First-principles data

## NbMoSe2Te2 (P-6m2), at 4.5 GPa
LDA results
average volume per atom: 20.3 Å³/atom

## Ni4SiGe3 (Pm)
PET-OMat-S (machine-learned potential) results
average volume per atom: 13.3 Å³/atom

## TiSiN2O (Cc)
MACE-MPA-0+D3(BJ) (machine-learned potential) results
remark: doubtful: it relaxed to a cell whose proportions differ from the given one's by over 8%
average volume per atom: 13.4 Å³/atom

## CNb2 (P-3m1, trigonal)
GGA-PBE results
average volume per atom: 14.1 Å³/atom